[transition-state theory on optB88-vdW//r2SCAN+rVV10] amorphous HfO₂ with 6.7 OH/nm², (cyclopentadienyl)tris(dimethylamido)hafnium adsorbed on a full inhibitor layer of aniline (bound by aniline + OH* → C6H6N* + H2O; 4.2 per nm²), surface cell area 1.19 nm² (remark: not checked against measurements; one patch of a glass that a learned potential made; with estimated vibrations): log10 of the rate constant of molecular desorption in s⁻¹ (150 °C) = 9.0, log10 of the rate constant of molecular desorption in s⁻¹ (250 °C) = 11.0, log10 of the rate constant of molecular desorption in s⁻¹ (350 °C) = 12.3
[transition-state theory on ωB97M-V//r2SCAN+rVV10] amorphous Ta₂O₅ with 4.7 OH/nm², tricarbonyl(trimethylenemethane)ruthenium adsorbed on a full inhibitor layer of (dimethylamino)trimethylsilane (bound by SiMe3(NMe2) + H* → SiC3H9* + C2H7N; 3.9 per nm²), surface cell area 1.27 nm² (remark: not checked against measurements; one patch of a glass that a learned potential made; the slab has a lower form; with estimated vibrations): log10 of the rate constant of molecular desorption in s⁻¹ (150 °C) = 11.4, log10 of the rate constant of molecular desorption in s⁻¹ (250 °C) = 12.6
[transition-state theory on r2SCAN+rVV10] Cu native-oxide surrogate, Cu₂O(100) with 5.6 bridging OH per square nanometer, tricarbonyl(trimethylenemethane)ruthenium adsorbed on a full inhibitor layer of butanethiol (bound by BuSH + OH* → C4H9S* + H2O; 5.6 per nm²), less one molecule per cell,, surface cell area 1.43 nm² (remark: not checked against measurements; with estimated vibrations): log10 of the rate constant of molecular desorption in s⁻¹ (150 °C) = 12.4
[transition-state theory on optB88-vdW//r2SCAN+rVV10] bare Ru(0001), (cyclopentadienyl)tris(dimethylamido)hafnium adsorbed on a full inhibitor layer of methanesulfonic acid (bound by MeSO3H → CH3SO3* + ½ H2; 5.7 per nm²), less one molecule per cell,, 1.57 nm² cell (remark: not checked against measurements; with estimated vibrations): log10 of the rate constant of molecular desorption in s⁻¹ (150 °C) = 10.1, log10 of the rate constant of molecular desorption in s⁻¹ (250 °C) = 11.8, log10 of the rate constant of molecular desorption in s⁻¹ (350 °C) = 13.0
[transition-state theory on optB88-vdW//r2SCAN+rVV10] bare (110) face of molybdenum, tricarbonyl(trimethylenemethane)ruthenium adsorbed on a full inhibitor layer of pyridine (bound by pyridine → C5H4N* + ½ H2; 4.6 per nm²), surface cell area 1.54 nm² (remark: not checked against measurements; with estimated vibrations): log10 of the rate constant of molecular desorption in s⁻¹ (150 °C) = 11.5, log10 of the rate constant of molecular desorption in s⁻¹ (250 °C) = 12.7
[transition-state theory on r2SCAN+rVV10] amorphous Al2O3 with 7.2 OH per nm², inhibitor layer of imidazole (bound by imidazole → imidazole*), 1.11 nm² cell, 0.9 molecules per nm² (remark: this method missed its lab check on layers' densities and losses; one patch of a glass that a learned potential made; the slab has a lower form): log10 of the rate constant of molecular desorption in s⁻¹ (150 °C) = 0.3, log10 of the rate constant of molecular desorption in s⁻¹ (250 °C) = 3.6, log10 of the rate constant of molecular desorption in s⁻¹ (350 °C) = 5.8, log10 of the rate constant of molecular desorption in s⁻¹ (450 °C) = 7.3
[transition-state theory on optB88-vdW//r2SCAN+rVV10] model ruthenium native oxide, disordered RuO₂ on Ru(0001), OH density 3.8 per nm², HfCl4 adsorbed on a full inhibitor layer of (dimethylamino)trimethylsilane (bound by SiMe3(NMe2) + H* → SiC3H9* + C2H7N; 2.5 per nm²), surface cell area 1.57 nm² (remark: not checked against measurements; its electronic state is in doubt; one patch of a glass that a learned potential made; with estimated vibrations): log10 of the rate constant of molecular desorption in s⁻¹ (150 °C) = 11.4, log10 of the rate constant of molecular desorption in s⁻¹ (250 °C) = 12.4, log10 of the rate constant of molecular desorption in s⁻¹ (350 °C) = 13.0
[transition-state theory on rev-vdW-DF2//r2SCAN+rVV10] methylated amorphous SiO₂ with 2.8 × 10¹⁴ Si-CH₃/cm² and 1.4 × 10¹⁴ OH/cm² (SiOCH model), butylsilane adsorbed, surface cell area 1.45 nm² (remark: not checked against measurements; one patch of a glass that a learned potential made; the slab may have a lower form): log10 of the rate constant of molecular desorption in s⁻¹ (150 °C) = 12.0
[transition-state theory on rev-vdW-DF2//r2SCAN+rVV10] β-Si3N4(0001) with 6.0 OH and 6.0 NH per nm², tetrakis(dimethylamido)hafnium adsorbed, 1.50 nm² cell (remark: not checked against measurements; the slab has a lower form): log10 of the rate constant of molecular desorption in s⁻¹ (150 °C) = 11.4
[transition-state theory on r2SCAN+rVV10] bare (111) face of copper, bis(ethylcyclopentadienyl)ruthenium adsorbed on a full inhibitor layer of 1-octanethiol (bound by OctSH → C8H17S* + ½ H2; 6.1 per nm²), less one molecule per cell,, surface cell area 1.48 nm² (remark: not checked against measurements; with estimated vibrations): log10 of the rate constant of molecular desorption in s⁻¹ (150 °C) = 11.9
[transition-state theory on rev-vdW-DF2//r2SCAN+rVV10] bare (110) face of tungsten, (cyclopentadienyl)tris(dimethylamido)hafnium adsorbed on a full inhibitor layer of butylamine (bound by BuNH2 → C4H10N* + ½ H2; 6.1 per nm²), less one molecule per cell,, surface cell area 1.48 nm² (remark: not checked against measurements; with estimated vibrations): log10 of the rate constant of molecular desorption in s⁻¹ (150 °C) = 12.9
[transition-state theory on r2SCAN+rVV10] hydroxylated monoclinic ZrO2(-111), with 4.5 bridging OH per nm², HfCl4 adsorbed on a full inhibitor layer of ethanol (bound by EtOH + OH* → C2H5O* + H2O; 4.5 per nm²), 1.33 nm² cell (remark: not checked against measurements; with estimated vibrations): log10 of the rate constant of molecular desorption in s⁻¹ (150 °C) = 12.5